At the r2SCAN level, Pt8Si2B [C2/m] shows a R(450 nm) of 57 %, a R(550 nm) of 62 %, a R(633 nm) of 61 % and a R(650 nm) of 61 %.
At the r2SCAN level, NbFeRuPt [Pmmm] shows a R(450 nm) of 64 %, a R(550 nm) of 64 %, a R(633 nm) of 62 % and a R(650 nm) of 61 %.
According to r²SCAN+rVV10, La2PSe [Pmmn] has a R(450 nm) of 28 %, a R(550 nm) of 23 %, a R(633 nm) of 15 % and a R(650 nm) of 13 %.
According to r2SCAN, La3MgSn12 [P4/mmm] has a R(450 nm) of 69 %, a R(550 nm) of 74 %, a R(633 nm) of 77 % and a R(650 nm) of 77 %.